polar orthorhombic (Pca21) ZrO2 with Sr on 6.25% of the cation sites and W on 6.25% of the cation sites, stress-free, one quasi-random Zr28Sr2W2O64 cell, uniform polarization reversal with the polar and spacer layers swapping roles
functional: r2SCAN+rVV10
mean travel of the anions relative to the cations: 0.563 Å
effective charge of an anion over its travel: -1.98 e

polar Pca2₁ Hf₀.₅Zr₀.₅O₂ containing Eu on 6.25% of cation sites together with compensating O-site vacancies on 1.56% of O sites, stress-free, one Hf₁₅Zr₁₅Eu₂O₆₃ SQS, homogeneous ferroelectric reversal, oxygen shifting across the cation planes via the Pbcm phase
functional: r2SCAN+rVV10
mean travel of the anions relative to the cations: 0.700 Å
effective charge of an anion over its travel: -2.03 e